compound, system, theory, remark, transferred electron density Δn (bottom layer → top layer) [×10¹² cm⁻²]
3R-stacked bilayer MoS2 (AbA BcB), "biaxial strain of -4%, stacking sequence read from the bottom up, capital letters denote anions", r2SCAN+rVV10, not checked against measurements, 1.24